First-principles data

With DFT-PBE, we obtain for Na6MnSi3P (space group P63mc) an average volume per atom of 24.4 Å³/atom. Calculations on CoCrGe2 (space group P21) with DFT-PBE yield a lattice parameter a of 4.741 Å, a lattice constant b of 4.640 Å, a lattice parameter c of 4.757 Å, a crystallographic density Dx of 8.131 g/cc, a mean NN distance of 2.393 Å and an angle between the a and c axes of the conventional cell of 90.53 degrees.